formula & symmetry & case & theory & remark & result \\
\hline
Ba2Cu3P4 & Ibam & r2SCAN structure, axes c < a < b & HSE06 + Boltzmann transport with a constant mean free path & the same calculation in r2SCAN missed its lab check & ordinary low-field Hall coefficient R$_H$ for B ∥ a at 295 K (negative for electrons) 8.05 ×10⁻¹⁰ m³/C; low-field ordinary Hall constant at 295 K for a field applied along the b direction (positive if hole-like) 9.90 ×10⁻¹⁰ m³/C; ordinary part of the weak-field Hall coefficient at 295 K for H//c (R$_H$ < 0 if electron-like) 11.7 ×10⁻¹⁰ m³/C; directional mean of the ordinary Hall coefficient for ω$_{cτ}$ ≪ 1 at 295 K (R$_H$ < 0 for electrons) 9.88 ×10⁻¹⁰ m³/C \\
defective α-AlF$_3$(01$\bar{1}$2) surface with one AlF$_3$ added as an ad-unit & - & reaction Al(NH3)* + 3 F* → AlF3(NH3)(g) at the added Al atom (originally bonded to 5 F), 1.92 nm^2 surface supercell & rev-vdW-DF2//r2SCAN+rVV10 & not checked against measurements; a state may be metastable & desorption energy of the volatile etch product 2.25 eV \\
amorphous In-Ga-Zn oxide (In:Ga:Zn = 4:1:1) & - & O atom (neighbours Ga at 1.83 Å (which has 4 O), In at 2.10 Å (5 O), In at 2.14 Å (5 O)), defect-free, quenched sample 2, 1 eV broadening, energy scale calibrated to ZnO's measured peak & r2SCAN with a full core hole & such values missed their lab check; a learned potential made the glass & O K-edge onset energy (σ = 0.25 Mb) 531.92 eV; O K-edge absorption centroid position in the 528–548 eV window 538.41 eV; X-ray absorption peak energy E$_p$ (O K edge, 1st of 4 peaks) 533.4 eV; O K-edge XAS peak position (peak 2 of 4) 535.4 eV; energy of the 3rd of 4 absorption maxima at the oxygen K edge 537.9 eV; E$_{peak}$ (O K-edge XAS, peak 4 of 4) 544.4 eV \\
single P-for-Ti substitution 3.1 Å under the mixed Si–Ti termination of TiSi(210) & - & axes b < c < a, P relaxes off the site & rev-vdW-DF2 & this method missed its lab check on pure metals; metastable, as a structure with a displaced host atom lies lower & E$_{subst}$ for P replacing Ti, with μ(P) = E(PH$_3$, gas) − (3/2)E(H$_2$, gas) and μ(Ti) = E(solid Ti) per atom 2.50 eV; segregation energy ΔE$_{seg}$ referenced to a like site 5.1 Å beneath the surface (negative values favour this site) -0.67 eV \\
Si0.5Ge0.5(100)-(2×1), with one Cl on each dimer atom & - & etch step (*Ge)(*Si)GeCl2 + Cl2(g) → (*Si)GeCl3 + *GeCl (Cl2 breaking the Ge-Ge back bond; once the site has reacted with 1 Cl2), at the Ge that starts bonded to Cl at 2.18, Cl at 2.27, Si at 2.44 and Ge at 2.52 Å, whose 2.52 Å bond breaks, 1.22 nm² cell & HSE06-D3(BJ)//r2SCAN+rVV10 & includes the strain of a crowded layer; its k-points omit Γ, so the gap may be too wide; one random arrangement of the alloy & calculated pre-reaction bandgap of the thin slab with surface states 1.85 eV; pre-reaction highest occupied energy level of the slab with respect to vacuum -6.57 eV; LUMO level of the slab before the etch step (E$_{vac}$ = 0) -4.73 eV; calculated thin-slab bandgap (transition state, surface states included) 1.56 eV; calculated bandgap of the thin slab with surface states in the adsorbed-product configuration 1.98 eV \\
AlHCl2 adsorbed on Al-terminated RuAl(100) & - & - & r2SCAN+rVV10//rev-vdW-DF2 & the same calculation in rev-vdW-DF2 missed its lab check on binding energies & Gibbs adsorption energy within the harmonic approximation at 200 °C and 10 Pa -1.38 eV; Gibbs adsorption energy within the harmonic approximation at 300 °C and 10 Pa -1.11 eV; Gibbs adsorption energy within the harmonic approximation at 400 °C and 10 Pa -0.84 eV \\
amorphous In-Ga-Zn-O (In:Ga:Zn = 3:1:1) & - & Ga atom (neighbours O at 1.83, 1.86, 1.86, 1.93 and 2.15 Å; nearest metal Zn at 2.80 Å; 2.6 Å from the defect) at interstitial H (charge +1; as a hydroxyl; nearest metals Ga at 2.6 Å, In at 2.6 Å, In at 2.6 Å, In at 3.0 Å and Zn at 3.2 Å) & r²SCAN & not checked against measurements; a learned potential made the glass; without the cell's charged background, about 0.2 eV higher per unit of positive charge; with the core hole its sign may differ & Ga 1s binding energy shift without final-state effects, relative to the Ga average in the defect-free film 0.20 eV; change in the atom's initial-state Ga 1s binding energy on introducing the defect 0.25 eV \\
amorphous SiO$_2$ surface bearing 4.1 OH groups per nm² & - & isopropoxodimethylaluminium adsorbed, simulation cell cross-section 1.45 nm² & r2SCAN+rVV10 & one patch of a glass that a learned potential made; the reference surface relaxed to a lower form; the slab has a lower form & Δμ per cell on adsorption (positive for positive end outward) -0.41 e Å; zero-point energy correction to the adsorption energy 0.05 eV; adsorption entropy from harmonic vibrational frequencies at 250 °C and 1 bar -238 J/(mol K) \\
Zn-substituted anatase TiO$_2$ with 1 Zn on the Ti sublattice and 1 vacancy on the O sublattice per 12 f.u. & - & lowest-energy arrangement identified, unstressed, Cm, a ≤ b in the ideal anatase setting & GGA-PBEsol & not checked against measurements; an anion lies between two sites, so this means little; includes local shifts around the defects & average polar shift of Ti in the a direction 0.000 Å; mean Ti polar displacement along the b axis 0.010 Å; average polar shift of Ti in the c direction 0.017 Å; P$_{ionic}$ from formal oxidation states 4.8 μC/cm² \\
ZrO2 & Pca21 & C on Zr's site, with the pure elements as reservoirs & HSE & a hybrid suits this metal reservoir poorly; not checked against measurements & formation energy ΔE$_f$ with the Fermi level at the center of the bandgap 8.70 eV; thermodynamically stable charge state at E$_F$ = E$_{VBM}$ + E$_g$/2 0.00 e; charge-state +4 formation energy (E$_F$ at the VB maximum) 5.06 eV; charge-state +2 formation energy (E$_F$ at the VB maximum) 6.70 eV; charge-state 0 formation energy (E$_F$ at the VB maximum) 8.70 eV; charge-state -2 formation energy (E$_F$ at the VB maximum) 17.27 eV \\
amorphous Ga-Zn-O with Ga:Zn = 5:1 & - & Ga atom (neighbours O at 1.82, 1.84, 1.84 and 1.85 Å; nearest metal Ga at 2.80 Å; 4.08 Å from the defect) at an O vacancy (charge +1; the missing O was bonded to 3 Ga and 1 Zn; nearest metals Ga at 1.6 Å, Zn at 2.2 Å, Ga at 2.5 Å, Ga at 2.5 Å and Ga at 3.2 Å) & HSE06 on r2SCAN geometries & a learned potential made the glass; this form is never the stable one in HSE06 & s-like net spin within the atom's PAW radius 0.007 electrons; atomic p spin population (PAW sphere) 0.007 electrons; d contribution to the atomic spin moment inside the PAW sphere 0.000 electrons \\
gaseous Nb(NtBu)H3 & - & name: (tert-butylimido)trihydridoniobium & ωB97X-D3(BJ) & - & zero-point energy 3.993 eV \\
lone W atom on free-standing defective graphene with a two-atom vacancy & - & at the energy maximum along the penetration reaction coordinate & r2SCAN+rVV10 & - & distance of the atom from the monolayer mid-plane 0.16 Å; q$_{Bader}$(W) 1.71 e; Hirshfeld moment on W 1.61 μB; N↑ − N↓ 2 μB; nearest-neighbour W–C distance 1.93 Å; ΔE$_{def}$(sheet) 3.43 eV \\
hydroxylated monoclinic HfO$_2$ ($\bar{1}$11) facet with 2.3 terminal OH and 2.3 μ-OH groups per nm² & - & N atom (bonded to 3 H, and to Hf of the surface; donating an H bond to O) of intact adsorbed NH3, surface concentration Γ = 0.76 nm⁻² & HSE06 ΔSCF on r2SCAN+rVV10 geometries & not checked against measurements & N 1s binding energy shift relative to N bonded to 3 H in gas-phase NH$_3$ -0.40 eV \\
polar o-phase of Hf$_{0.5}$Zr$_{0.5}$O$_2$ (Pca2₁) & - & (101) thin film under -2% epitaxial strain, equal biaxial, one Hf$_{16}$Zr$_{16}$O$_{64}$ SQS supercell, single-domain, Cartesian 1 along the longest lattice vector of the polar cell, 3 along +P with fluorite as the zero of polarization & DFT-LDA & not checked against measurements & elastic tensor component C$_{44}$ 97 GPa; elastic tensor component C$_{55}$ 107 GPa; elastic tensor component C$_{66}$ 150 GPa \\
fluorite-type NiSi$_2$ & - & nickel-site copper (CuNi) & r²SCAN & not checked against measurements & one third of the trace of the isotropic elastic dipole tensor, Tr(P)/3 (positive if the defect expands the lattice) 5.3 eV \\